At the HSE level, the Cl_S defect in KAuS₅ (space group Ibam) (8j site at (0.07, 0.16, 0)) shows an E(+/0) - E_VBM of 0.73 eV, an E_CBM - E(+/0) of 1.88 eV, an E(0/-) - E_VBM of 1.84 eV and an E_CBM - E(0/-) of 0.78 eV.

At the r2SCAN with HSE06 band edges level, Sn on As's site in SrGa2As2 (space group P2/m) (site 2n at 0.26 0.5 0.53, in the growth that favours it most) shows a defect formation energy at the valence band maximum (q = 0) of 0.87 eV and a defect formation energy at the valence band maximum (q = -1) of 0.88 eV.

According to r²SCAN, the (011̄2) surface of Pd₃CuAl₄ (space group R3) (Pd (out of PdAl) termination above Al, Al, PdAl and Pd) has a WF of 4.32 eV.

At the r2SCAN+rVV10 level, the (0001) surface of Na₃InCl₆ (space group P3̄1c) (Na termination above 3 Cl, from the bulk band edges) shows a CBM depth below vacuum of 4.67 eV.

According to r2SCAN with HSE06 band edges, Si on N's site in Sr3Co(CN)3 (space group P63/m) (in the growth that favours it most) (remark: further charges may be stable) has a defect formation energy at the valence band maximum (q = 0) of 2.87 eV and a defect formation energy at the valence band maximum (q = -1) of 3.68 eV.

According to r²SCAN, the (110) surface of Al2TeO6 (space group P42/mnm) (ending in 3 O over Al4Te2O6) has a surface formation energy of 1.61 J/m2.

At the HSE level, N_P–N_P in zinc-blende GaP (space group F4̄3m) shows a binding energy Eb (energy cost of separating the pair) for N_P (q = 0) + N_P (q = 0) -> (N_P-N_P) (q = 0) of -0.17 eV and a binding energy Eb (energy cost of separating the pair) for N_P (q = 0) + N_P (q = 0) + e⁻ -> (N_P-N_P) (q = -1) of -0.05 eV.

According to r2SCAN with HSE06 band edges, the V_P defect in RbNaZn₂P₂ (space group P3̄m1) (remark: further charges may be stable) has an E(2+/+) - E_VBM of 0.30 eV, an E_CBM - E(2+/+) of 1.32 eV, an E(+/-) - E_VBM of 1.16 eV, an E_CBM - E(+/-) of 0.45 eV, an E(-/2-) - E_VBM of 1.21 eV and an E_CBM - E(-/2-) of 0.41 eV.

At the r2SCAN+U level, a random mixed crystal of In₂V₀.₇₅Ti₀.₂₅O₅ (space group Pna2₁) shows a formation energy per atom of -2.21 eV per atom.

According to r2SCAN+rVV10, NiSe (space group R3̄m) has an energy per unit area required to peel a layer from the bulk of 31.1 meV/Å^2, a layer exfoliation energy (ΔE_exf) of 91 meV/atom, a density of states D(EF) of the free-standing layer of 0.70 per eV per atom, a work function of the layer of 4.90 eV and a layer thickness z_max − z_min from atomic coordinates of 3.23 Å.

At the HSE level, the (111) surface of KSn(C₂O₄)F (space group P2₁/c) (Sn termination above a half layer of O, O, F and K, from the bulk band edges) shows a CBM depth below vacuum of 2.49 eV.

According to r2SCAN+rVV10 with HSE06 band edges, the Br_Se defect in Hg₄BeSe₅ (space group I4̄) (2c (0, 0.5, 0.25)) has an E(+/0) - E_VBM of 0.62 eV and an E_CBM - E(+/0) of 0.00 eV.

At the r2SCAN+rVV10 with HSE06 band edges level, the Tm_Ca defect in LiCaYBr₆ (space group P3̄1c) (in the growth limit that most favours this defect) (remark: further charges may be stable) shows a formation energy ΔEf with the Fermi level at the center of the bandgap of -0.83 eV.

At the r2SCAN+rVV10 level, the (001) surface of C₆H₆CuN₈O₄ (space group P2₁/c) (N (out of ON₂) termination above N, CH, ON (out of ON₂) and N, from the bulk band edges) shows a CBM depth below vacuum of 5.20 eV.

At the r2SCAN+rVV10 with HSE06 band edges level, the Ni_Zn defect in ZnIn₂TeSe₃ (space group P1) shows a zero-phonon line energy E_ZPL for capture of a hole by the defect with charge -1 of 1.30 eV, a relaxation energy E_rel (hole capture, initial charge -1) of 0.19 eV, a ⟨ħω⟩ (h⁺ capture, initial q = -1) of 18 meV, a lower bound to the Huang-Rhys S factor for hole capture at a centre in charge state -1 of 10.6, a classical energy barrier for hole capture by multiphonon emission at charge -1 of 1.65 eV and a luminescence band maximum for radiative capture of a hole by the defect with charge -1 of 1.11 eV.

At the r²SCAN level, Nb_W–V_W in 2H-WS₂ (space group P6₃/mmc) (remark: Nb_W–v_W(-3) may not be converged) shows a binding energy Eb (energy cost of separating the pair) for Nb_W (q = -1) + V_W (q = -2) -> (Nb_W-V_W) (q = -3) of -0.65 eV.

At the r2SCAN with HSE06 band edges level, a vanadium atom occupying a titanium lattice site in Ti(SeO₃)₂ (space group P2₁/c) (in the growth limit that most favours this defect) shows a defect formation energy at the valence band maximum (q = +1) of -1.77 eV, a defect formation energy at the valence band maximum (q = 0) of 0.17 eV and a defect formation energy at the valence band maximum (q = -1) of 2.98 eV.

According to HSE, the Oᵢ defect in Ag₂SiO₃ (space group P2₁2₁2₁) (remark: further charges may be stable) has an E(0/-) - E_VBM of 0.75 eV, an E_CBM - E(0/-) of 1.27 eV, an E(-/2-) - E_VBM of 1.56 eV and an E_CBM - E(-/2-) of 0.46 eV.

According to r2SCAN+rVV10, the (0001) surface of CaMg₂Sb₂ (space group P3̄m1) (Mg termination above Sb) has a mean in-plane tensile surface stress of 0.2 N/m.

At the r2SCAN+rVV10 level, MoSe₂ (space group P6̄m2) shows a layer thickness z_max − z_min from atomic coordinates of 3.31 Å, a layer strain upon isolation from the bulk of 0.0 %, a bulk interlayer spacing of 6.75 Å and a minimum interatomic separation between neighbouring layers of 3.75 Å.

At the r2SCAN with HSE06 band edges level, the Al_Hf defect in Hf₃N₄ (space group C2/m) (Wyckoff 4i, at 0.23 0 0.73 in direct coordinates) shows an E(3+/-) - E_VBM of 0.58 eV and an E_CBM - E(3+/-) of 1.31 eV.

According to HSE, the (110) surface of CuMg2AlSe4 (space group I-42m) (ending in Mg2Se2 over CuAlSe2, from the bulk band edges) has a CBM depth below vacuum of 3.44 eV.

At the HSE level, the (010) surface of LaP7 (space group P21/c) (ending in P over P, P and La, from the bulk band edges) shows a CBM depth below vacuum of 3.75 eV.

At the r²SCAN level, the (101̄) surface of MgHgS₂ (space group Cm) (MgHgS₂ termination above MgHgS, from the bulk band edges) shows an ionization potential of 6.25 eV.